First-principles data

transition-state theory on HSE06-D3(BJ)//r2SCAN+rVV10 gives the etch step (*Si)3SiCl + Cl2(g) → (*Si)2SiCl2 + *SiCl (Cl2 breaking the Si-Si back bond) on Si(111), with one H on each top Si atom (1.15 nm² cell) (remark: r2SCAN+rVV10 missed its lab check on barriers; a lower path may exist) a log10 r (r in s⁻¹ per free site) from the gas phase at 1 Torr, 25 °C of -14.0, a log10 r (r in s⁻¹ per free site) from the gas phase at 1 Torr, 250 °C of -6.9, a log10 r (r in s⁻¹ per free site) from the gas phase at 1 Torr, 600 °C of -3.0, a log10 of the rate constant (s⁻¹) from the adsorbed state at 25 °C of -7.8, a log10 of the rate constant (s⁻¹) from the adsorbed state at 250 °C of 0.7 and a log10 of the rate constant (s⁻¹) from the adsorbed state at 600 °C of 5.2.

transition-state theory on ωB97M-V//r2SCAN+rVV10 with a CCSD(T) cluster correction predicts that the reaction O-H* + SiH3(NSi2H6) → O-SiH3* + disilazane (first ligand exchange) on hydroxylated α-cristobalite SiO2(101) with 4.9 single silanols per nm² (1.63 nm² supercell) (remark: r2SCAN+rVV10 missed its lab check on barriers) has a log10 r (r in s⁻¹ per free site), from the gas phase at 1 Torr and 100 °C of -5.5, a log10 r (r in s⁻¹ per free site), from the gas phase at 1 Torr and 200 °C of -4.4, a log10 r (r in s⁻¹ per free site), from the gas phase at 1 Torr and 300 °C of -3.7, a log10 r (r in s⁻¹ per free site), from the gas phase at 1 Torr and 400 °C of -3.1, a log10 of the rate constant in s⁻¹ from the adsorbed state at 100 °C of -0.2 and a log10 of the rate constant in s⁻¹ from the adsorbed state at 200 °C of 2.2.